gaseous IrO(OH)2⁺ (singlet, cation of: dihydroxooxoiridium) was studied in PBE0-D3(BJ)//ωB97X-D3(BJ), where its electronic energy of the triplet relative to the singlet equals 0.27 eV. gaseous PtF⁻ (singlet, anion of: platinum monofluoride) was studied in r2SCAN-D4//ωB97X-D3(BJ), where its electronic energy of the triplet relative to the singlet equals 0.28 eV. gaseous LaBr2⁻ (singlet, anion of: lanthanum dibromide) was studied in B2GP-PLYP-D3(BJ)//ωB97X-D3(BJ), where its electronic energy of the triplet relative to the singlet equals 0.28 eV. gaseous Zr(NEtMe)2 (name: bis(ethylmethylamido)zirconium) was studied in PBE0-D3(BJ)//ωB97X-D3(BJ) (remark: a ground state's spin is unsure), where its electronic energy of the triplet relative to the singlet equals -0.01 eV. Within ωB97M-V//ωB97X-D3(BJ), gaseous OsOF3⁻ (singlet, anion of: trifluorooxoosmium) is found to have an electronic energy of the triplet relative to the singlet of 0.22 eV. gaseous HfCl2 (name: hafnium dichloride) was studied in PBE0-D3(BJ)//ωB97X-D3(BJ), where its electronic energy of the triplet relative to the singlet equals 0.29 eV. Within PBE0-D3(BJ)//ωB97X-D3(BJ), gaseous Mo(NtBu)2Me⁻ (singlet, anion of: bis(tert-butylimido)(methyl)molybdenum) (remark: a ground state's spin is unsure) is found to have an electronic energy of the triplet relative to the singlet of -0.04 eV. gaseous Hf(OEt)⁺ (singlet, cation of: ethoxohafnium) was studied in PBE0-D3(BJ)//ωB97X-D3(BJ), where its electronic energy of the triplet relative to the singlet equals 0.34 eV. gaseous MoCpH(CO)2 (name: dicarbonyl(cyclopentadienyl)hydridomolybdenum) was studied in PBE0-D3(BJ)//ωB97X-D3(BJ) (remark: a ground state's spin is unsure), where its electronic energy of the triplet relative to the singlet equals 0.19 eV. gaseous IrBr4⁺ (singlet, cation of: iridium tetrabromide) was studied in PBE0-D3(BJ)//ωB97X-D3(BJ), where its electronic energy of the triplet relative to the singlet equals 0.43 eV. Within PBE0-D3(BJ)//ωB97X-D3(BJ), gaseous HfCp(NMe2) (name: (cyclopentadienyl)(dimethylamido)hafnium) is found to have an electronic energy of the triplet relative to the singlet of 0.05 eV. gaseous WMe5⁺ (singlet, cation of: pentamethyltungsten) was studied in r2SCAN-D4//ωB97X-D3(BJ), where its electronic energy of the triplet relative to the singlet equals 0.72 eV. gaseous Ti(OtBu)3⁻ (singlet, anion of: tris(tert-butoxo)titanium) was studied in ωB97M-V//ωB97X-D3(BJ), where its electronic energy of the triplet relative to the singlet equals 0.29 eV. Within PBE0-D3(BJ)//ωB97X-D3(BJ), gaseous Nb(OEt)4⁻ (singlet, anion of: tetraethoxoniobium) is found to have an electronic energy of the triplet relative to the singlet of 0.36 eV. gaseous TeOCl⁻ (singlet, anion of: chlorooxotellurium) was studied in ωB97M-V//ωB97X-D3(BJ) (remark: a ground state's spin is unsure), where its electronic energy of the triplet relative to the singlet equals 0.13 eV. Within r2SCAN-D4//ωB97X-D3(BJ), gaseous HfCp(OMe) (name: (cyclopentadienyl)(methoxo)hafnium) is found to have an electronic energy of the triplet relative to the singlet of 0.03 eV. Within r2SCAN-D4//ωB97X-D3(BJ), gaseous TeOF⁻ (singlet, anion of: fluorooxotellurium) is found to have an electronic energy of the triplet relative to the singlet of 0.25 eV. gaseous MoCp2Br⁺ (singlet, cation of: bromobis(cyclopentadienyl)molybdenum) was studied in B2GP-PLYP-D3(BJ)//ωB97X-D3(BJ) (remark: a ground state's spin is unsure), where its electronic energy of the triplet relative to the singlet equals 0.22 eV. gaseous TaO(OMe) (name: methoxooxotantalum) was studied in PBE0-D3(BJ)//ωB97X-D3(BJ), where its electronic energy of the triplet relative to the singlet equals 0.29 eV. gaseous WO2Cl⁻ (singlet, anion of: chlorodioxotungsten) was studied in r2SCAN-D4//ωB97X-D3(BJ), where its electronic energy of the triplet relative to the singlet equals 0.39 eV. gaseous MoCl4I⁺ (singlet, cation of: tetrachloroiodomolybdenum) was studied in B2GP-PLYP-D3(BJ)//ωB97X-D3(BJ) (remark: a ground state's spin is unsure), where its electronic energy of the triplet relative to the singlet equals 0.71 eV. gaseous ZrCl(NMe2)2⁻ (singlet, anion of: chlorobis(dimethylamido)zirconium) was studied in ωB97M-V//ωB97X-D3(BJ), where its electronic energy of the triplet relative to the singlet equals 0.35 eV. Within PBE0-D3(BJ)//ωB97X-D3(BJ), gaseous Mo(NH2)4 (name: tetraamidomolybdenum) is found to have an electronic energy of the triplet relative to the singlet of 0.25 eV. Within r2SCAN-D4//ωB97X-D3(BJ), gaseous OsO (name: osmium monoxide) (remark: a ground state's spin is unsure; lacks the spin-orbit correction) is found to have an electronic energy of the triplet relative to the singlet of 0.08 eV and an electronic energy of the quintet relative to the singlet of -0.05 eV. Within r2SCAN-D4//ωB97X-D3(BJ), gaseous Rh(OAc)2⁺ (singlet, cation of: bis(acetato)rhodium) (remark: a ground state's spin is unsure) is found to have an electronic energy of the triplet relative to the singlet of -0.13 eV. gaseous Ru(PF3)4 (name: tetrakis(trifluorophosphine)ruthenium) was studied in PBE0-D3(BJ)//ωB97X-D3(BJ), where its electronic energy of the triplet relative to the singlet equals 0.36 eV. gaseous LaCp (name: (cyclopentadienyl)lanthanum) was studied in B2GP-PLYP-D3(BJ)//ωB97X-D3(BJ) (remark: a ground state's spin is unsure), where its electronic energy of the triplet relative to the singlet equals 0.05 eV. gaseous Ta(NMe2)2⁺ (singlet, cation of: bis(dimethylamido)tantalum) was studied in B2GP-PLYP-D3(BJ)//ωB97X-D3(BJ) (remark: a ground state's spin is unsure), where its electronic energy of the triplet relative to the singlet equals 0.01 eV. Within PBE0-D3(BJ)//ωB97X-D3(BJ), gaseous Ta(NtBu)Cl (name: (tert-butylimido)chlorotantalum) is found to have an electronic energy of the triplet relative to the singlet of 0.05 eV. gaseous FeI(CO)4⁺ (singlet, cation of: tetracarbonyliodoiron) was studied in B2GP-PLYP-D3(BJ)//ωB97X-D3(BJ), where its electronic energy of the triplet relative to the singlet equals 0.62 eV and its electronic energy of the quintet relative to the singlet equals 0.79 eV. gaseous VCl3(SMe)⁺ (singlet, cation of: trichloro(methanethiolato)vanadium) was studied in r2SCAN-D4//ωB97X-D3(BJ), where its electronic energy of the triplet relative to the singlet equals 1.01 eV. Within B2GP-PLYP-D3(BJ)//ωB97X-D3(BJ), gaseous MoBr(CO)4⁺ (singlet, cation of: bromotetracarbonylmolybdenum) (remark: a ground state's spin is unsure) is found to have an electronic energy of the triplet relative to the singlet of 0.29 eV.